Simulation summary

[r2SCAN linear response] cubic Cr2CuS4 (Fd-3m), transition: Curie: linear-response mean-field estimate of the Curie point = 446 K, paramagnetic Curie temperature θ_p from linear-response theory = 446 K, magnon bandwidth from linear-response theory = 122 meV; vs experiment: Curie-Weiss temperature = 390 K (spinel)